DFT results

* Pt [Fm-3m]: rSCAN (remark: doubtful) mean density of states in a window of roughly ±0.4 eV centred on E<sub>F</sub> 1.509 states/eV per atom